Calculations on an O atom (bonded to 3 In and 1 Ga at 2.04 to 2.17 Å) in amorphous InGaZnO4 (defect-free, quenched sample 6) with LAK on r2SCAN geometries (remark: such values missed their lab check; a learned potential made the glass) yield a NQCC C_Q for ¹⁷O of 1.87 MHz. With HSE06 on r2SCAN geometries, we obtain for an O atom (bonded to 1 In and 3 Zn at 1.96 to 2.18 Å) in amorphous indium zinc oxide with an atomic In:Zn ratio of 1:3 (quenched, defect-free, sample ID 1) (remark: such values missed their lab check; a learned potential made the glass; the sign means little, as η is near 1) a NQCC C_Q for ¹⁷O of 1.71 MHz.